Calculations on LaOs₂Si₂ (I4/mmm, tetragonal) with GGA-PBEsol yield a formation energy of -0.71 eV atom⁻¹. With r²SCAN, we obtain for a sheet of NbW3Te4Se4 a formation energy of -0.41 eV atom⁻¹. Calculations on LiNbS3 (R-3) with SevenNet-l3i5 (machine-learned potential) yield a formation energy of -0.98 eV atom⁻¹. With PET-OMat-S (machine-learned potential), we obtain for Sc₂Ge₂Se₅ (P3̄m1, trigonal) (remark: doubtful: it includes the strain energy of another functional's geometry) a formation energy of -0.98 eV atom⁻¹. Calculations on BaSc2B2O7 (R32) with r²SCAN yield a formation energy of -3.17 eV atom⁻¹. With r²SCAN, we obtain for AgCoAl (I4mm, tetragonal) a formation energy of 0.02 eV atom⁻¹. With optB88-vdW, we obtain for a two-dimensional crystal of GeBiSbTe₄ (R3m, rhombohedral) (1-layer-thick film) a formation energy of -0.10 eV atom⁻¹. With GGA-PBE, we obtain for Ni₆PGa₂ (P6̄2m, hexagonal) a formation energy of -0.40 eV atom⁻¹. Calculations on Ti₂TaGe₃ (P2/c, monoclinic) with PET-OMat-S (machine-learned potential) yield a formation energy of -0.25 eV atom⁻¹. Calculations on VS₂ (P3̄m1, trigonal) with PBE+D3(BJ) yield a formation energy of -0.98 eV atom⁻¹. Calculations on MnSTe (Pca2₁, orthorhombic) with GGA-PBE (remark: doubtful: it includes the strain energy of another functional's geometry) yield a formation energy of -0.15 eV atom⁻¹. Calculations on ordered PbSe₀.₃₇₅S₀.₁₂₅Te₀.₅ (R3̄m, rhombohedral) with PW91 (remark: doubtful: it includes the strain energy of another functional's geometry) yield a formation energy of -0.48 eV atom⁻¹.